DFT results

CaZn$_{2}$S$_{2}$Se (P3m1, No. 156) by PBEsol+D3(BJ) -> electron band mass 0.17 m₀
Cd4STe3 (Pmm2) by GGA-PBEsol -> electron band mass 0.06 m₀
osmium diantimonide (Pnnm, No. 58), +1% uniaxial strain parallel to [100] by r2SCAN meta-GGA -> electron band mass 0.64 m₀
ScInAlN$_{3}$ (Cm, No. 8), biaxially strained by -3.6% in the (001) plane by GGA-PBE (remark: doubtful) -> electron band mass 0.49 m₀
La$_{3}$Sc$_{2}$InN$_{6}$ (P3m1, No. 156) by DFT-LDA -> electron band mass 0.53 m₀
MgZn$_{2}$In$_{2}$O$_{6}$ (R3m, No. 160) by TPSS -> electron band mass 0.20 m₀
Li6PAs (P-6m2), +1.5% biaxial strain in the (10-10) plane by AM05 -> electron band mass 0.30 m₀
zirconia (Fm$\bar{3}$m, No. 225), with the lattice vectors of CeO$_{2}$ by r2SCAN+rVV10 -> electron band mass 1.11 m₀
Hf$_{2}$SiN$_{4}$ (I$\bar{4}$2d, No. 122), biaxially strained by -1.2% in the (001) plane by GGA-PBE -> electron band mass 0.53 m₀
cristobalite-like boron phosphate, biaxially strained by +0.8% in the (001) plane by mBJ -> electron band mass 0.69 m₀
ZrTiSn2S8, sheet, +0.75% biaxial strain in its plane by GGA-PBE -> electron band mass 0.99 m₀
LuNaSSe (I4$_{1}$md, No. 109) by GGA-PBEsol -> electron band mass 0.36 m₀
Mo2SSe2Te (P3m1) by GGA-PBEsol -> electron band mass 0.57 m₀
W$_{2}$MoO$_{9}$ (Cmmm, No. 65), +2% [100] uniaxial strain, lateral dimensions fixed by GGA-PBE (remark: doubtful: the gap is so narrow that the bands may be inverted) -> electron band mass 0.23 m₀
ordered Na$_{0.5}$Li$_{0.5}$H (P4/mmm, No. 123), biaxially strained by -2% in the (001) plane by GGA-PBEsol -> electron band mass 0.44 m₀
Cu$_{2}$InScO$_{4}$ (P$\bar{3}$1m, No. 162), +3% [0001] uniaxial strain, lateral dimensions fixed by GGA-PBE -> electron band mass 0.60 m₀